Computed values

At the r2SCAN with HSE06 band edges level, a Cl atom occupying an O lattice site in Li$_2$W$_2$O$_7$ (lithium ditungstate) in P$\bar{1}$, No. 2 (most favourable growth environment for this defect, position 2i, (x, y, z) = (0.08, 0.71, 0.87)) (remark: further charges may be stable) shows a defect formation energy at the valence band maximum (q = +1) of -2.15 eV.
At the r2SCAN with HSE06 band edges level, Ni on Hf's site in tetragonal SrHfO3 in I4/mcm (in the growth that favours it most) (remark: further charges may be stable; The perfect crystal gains by a distortion that a defect or a carrier set off in another calculation, so it is probably unstable at 0 K, and these numbers are for the undistorted form) shows a defect formation energy at the valence band maximum (q = +3) of -1.16 eV, a defect formation energy at the valence band maximum (q = +2) of -0.48 eV, a defect formation energy at the valence band maximum (q = +1) of 0.40 eV, a defect formation energy at the valence band maximum (q = 0) of 1.23 eV, a defect formation energy at the valence band maximum (q = -1) of 3.26 eV and a defect formation energy at the valence band maximum (q = -2) of 5.43 eV.
At the r2SCAN with HSE06 band edges level, Cl on O's site in In2Si2O7 in C2/m (site 2c at 0 0 0.5, in the growth that favours it most) (remark: further charges may be stable) shows a defect formation energy at the valence band maximum (q = +1) of -0.90 eV.
At the r2SCAN with HSE06 band edges level, a Mn atom occupying a Ti lattice site in PbTi$_3$O$_7$ in P2$_1$/m, No. 11 (Wyckoff 2e, fractional coordinates (0.55, 0.25, 0.9), defect formation energy minimized over allowed chemical potentials) (remark: further charges may be stable) shows a defect formation energy at the valence band maximum (q = 0) of 0.25 eV.